Calculated properties

[HSE] (11-20) AsC2Hf4Se surface [P-6m2], 6.8 Å thick film: density of electronic states g(E) within roughly 0.2 eV on either side of the Fermi level = 0.296 states/eV per atom
[DFT-LDA] rubidium potassium lithium selenide (RbKLi2Se2) [P4mm]: calculated largest spacing between adjacent energy levels near the Fermi level = 2.196 eV, calculated gap between the highest occupied and lowest unoccupied levels = 2.196 eV
[sX-LDA] TlO4Br [Pnma]: calculated electronic band gap = 4.40 eV
[r²SCAN] HfTi2SiC4 [P3m1]: average electron effective mass = 0.67 mₑ
[HSE] rubidium silver fluoride (RbAgF2) [R-3m], (10-10) surface plane, 7.1 Å thick film: calculated electronic band gap = 3.49 eV
[HSE] Ni-Sn compound Ni5Sn [R32], neutral missing Ni atom (v(Ni)) (next to 9 Ni and 3 Sn), 24-atom simulation cell, Ni-rich chemical potentials (remark: doubtful: it includes the strain energy of another functional's geometry): E_form = -0.83 eV
[PET-OMat-S (machine-learned potential)] stannite CdCu2SiTe4, Cr atom occupying a Cd lattice site (Cr(Cd)), substituted fraction x = 1/4: substitution energy = 1.24 eV
[r²SCAN] (100) Cd6S5Te surface [C2], 12.6 Å thick film: VBM depth below vacuum = 5.94 eV
[HSEsol+SOC] Nb-Rh-Al compound NbRh2Al3 [P4/mmm]: density of electronic states g(E) within roughly 0.2 eV on either side of the Fermi level = 0.298 states/eV per atom
[OFR2] BaYIn2 [P4/mmm]: density of electronic states g(E) within roughly 0.4 eV on either side of the Fermi level = 0.656 states/eV per atom
[PET-OMat-S+D3(BJ) (machine-learned potential)] osmium tetrachloride [Cmmm], neutral missing Cl atom (v(Cl)) (1-fold site), 30-atom simulation cell, Os-rich chemical potentials: E_form = 1.31 eV
[vdW-DF-cx] Ag4Cu3 [C2/m] (remark: doubtful: it includes the strain energy of another functional's geometry): formation energy = 0.08 eV per atom